Crystal, System, Functional, Remark, ETS relative to the gas-phase reactant [eV]
the reaction chd* → cyclo[CH2CHCHCHCHCH]* + H* on Mo(110) precovered with 2.3 (Cp) per nm², "1.75 nm² cell, chd: 1,3-cyclohexadiene", RPBE//rev-vdW-DF2, any barrier to entering the layer is left out, 0.33
adsorbed CH3CH2OH → adsorbed CH3CHOH + adsorbed H on Ru(0001) bearing 1.9 adsorbed chd per nm², "1.59 nm² cell, chd: 1,3-cyclohexadiene", r2SCAN+rVV10//rev-vdW-DF2, the same calculation in rev-vdW-DF2 missed its lab check on clean surfaces' barriers; any barrier to entering the layer is left out, 0.05